Calculations on the surface reaction CH3OH* → CH3O* + H* over Ru(10-15) at a chd coverage of 1.2 per nm² (1.69 nm² cell, chd: 1,3-cyclohexadiene) with optB88-vdW//rev-vdW-DF2 (remark: the same calculation in rev-vdW-DF2 missed its lab check on clean surfaces' barriers; any barrier to entering the layer is left out) yield an apparent activation energy relative to the gas-phase reactant of -0.26 eV.
With rev-vdW-DF2, we obtain for the band of the O-H stretch of hydrogen-bonded OH bonded to Hf and Si (one mode per cell) at the reacting site before the step O-HfBr3* + H → O-HfBr2* + HBr (earlier: HfBr4 binds at O-H and loses Br as HBr) on α-cristobalite SiO2(101) surface with 4.9 single silanol groups per nm² (cell area 1.6 nm²) (remark: such values missed their lab check in r2SCAN+rVV10) an ω_harm of 3368 cm-1.
Calculations on the Fe_{Ge} defect in diamond-cubic germanium (at the measured lattice, charge -2, spin 2, about D2d symmetry, nucleus: Ge with 4 Ge at 2.43 to 2.46 Å, 4.01 Å from the atom with the most spin, mean of 4 alike) with HSE06 hybrid DFT (remark: the isotropic part lacks core polarization) yield a germanium-73 hyperfine tensor eigenvalue closest to zero of -1.64 MHz, a ⁷³Ge hyperfine principal value A2 (ordered by magnitude) of -1.65 MHz and a germanium-73 hyperfine interaction along the principal axis of strongest coupling of -1.86 MHz.
Calculations on an O atom (of a hydroxyl; neighbours In at 2.21 Å (which has 5 O), In at 2.25 Å (6 O), In at 2.45 Å (6 O); H at 0.975 Å; 0.98 Å from the defect) at interstitial H (charge +1; as a hydroxyl; nearest metals In at 2.6 Å, In at 2.6 Å, In at 2.6 Å, In at 2.7 Å and Zn at 2.8 Å) in amorphous In-Zn oxide (In:Zn = 2:1) with r2SCAN meta-GGA (remark: not checked against measurements; a learned potential made the glass; includes a lasting rearrangement of the glass; without the cell's charged background, about 0.2 eV higher per unit of positive charge; with the core hole its sign may differ) yield an O 1s BE shift (initial state only) vs. mean O BE of the defect-free film of 1.09 eV and an initial-state oxygen 1s core-electron binding energy minus that of the same atom without the defect of 1.29 eV.